Simulation summary

CsV2P5O16 in Pc, no. 7 by r²SCAN+U => magnetisation 0.14 T
CuPdF4 in P2_1/c, no. 14 by r²SCAN => magnetisation 0.15 T